formula; system; method; remark; initial-state ΔBE(O 1s) vs. the O mean in the defect-free film [eV]; initial-state O 1s core-level binding energy shift relative to the same atom in the defect-free structure [eV]
a-InGaZnO₄ cooled at a rate of 270 × 10¹² K/s; "O atom (bonded to 1 In, 1 Ga and 2 Zn; to 1 In, 1 Ga and 1 Zn without the defect; 3.53 Å from the defect) at interstitial H (charge -1; as a hydroxyl; nearest metals Zn at 2.5 Å, Ga at 2.8 Å, In at 2.9 Å, Zn at 3.0 Å and Ga at 3.1 Å)"; r2SCAN meta-GGA; "not checked against measurements; a learned potential made the glass; metals trap two of the electrons, and in HSE06 such forms are almost never as stable as charge +1; includes a lasting rearrangement of the glass; without the cell's charged background, about 0.2 eV higher per unit of positive charge; with the core hole its sign may differ"; -0.07; 0.01